Calculated properties

PET-OMat-S (machine-learned potential) run on ordered Ta0.5Nb0.5As0.125P0.875 [No. 8], molybdenum at the tantalum position (Mo_Ta) (site 2 of 4), on 1 of 8 sublattice sites finished: substitution energy = 0.69 eV
BLYP run on MoTi (010) surface [No. 59], film 8.9 angstroms in thickness (remark: doubtful: it includes the strain energy of another functional's geometry) finished: surface energy = 1.86 J/m2
DFT-PBEsol run on In2Mg2SrZn2 (11-20) surface [No. 166], film 6.9 angstroms in thickness finished: surface energy = 0.75 J/m2
DFT-r2SCAN run on LaMg4Y [No. 216], lithium at the magnesium position (Li_Mg), on 1 of 32 sublattice sites finished: density of states within about 0.4 eV of the Fermi level = 0.921 states/eV per atom
DFT-r2SCAN run on Ba4MnO8Ta [No. 65], neutral vacancy on the oxygen sublattice (V_O) (next to 1 Mn and 1 Ta), 28-atom supercell finished: mean outward shift of the defect site's first shell of neighbours = 0.007 Å, largest shift of a host atom = 0.173 Å
DFT-PBEsol run on NiSeSi, (100) thin film, approximately 8 Å thick finished: electron affinity = 4.67 eV
DFT-r2SCAN run on Mo4V3 [No. 148], chromium at the molybdenum position (Cr_Mo) (next to 2 Mo and 6 V), on 1 of 16 sublattice sites finished: density of states within about 0.4 eV of the Fermi level = 0.735 states/eV per atom
DFT-HSE06 run on MoS3TaTe [No. 10], 2D slab, 3-layer-thick film finished: calculated band gap = 0.00 eV
DFT-PBEsol run on Fe3MnSe4 [No. 111], phosphorus at the selenium position (P_Se), on 1 of 16 sublattice sites finished: density of states within about 0.4 eV of the Fermi level = 1.001 states/eV per atom, spin polarisation near the Fermi level = -29.43 %, net spin moment of the cell = 3.45 μB, largest spin moment on one atom = 2.157 μB
HSEsol run on Cu3Sr [No. 12], barium at the strontium position (Ba_Sr) (20-fold site), on 1 of 9 sublattice sites finished: density of states within about 0.4 eV of the Fermi level = 0.371 states/eV per atom
DFT-HSE06 run on AuLa8Pb2Pt5 [No. 42] (remark: doubtful: it includes the strain energy of another functional's geometry) finished: formation energy = -1.05 eV/atom
DFT-r2SCAN run on alpha-CV2 (110) surface, film 3.5 angstroms in thickness finished: work function = 3.49 eV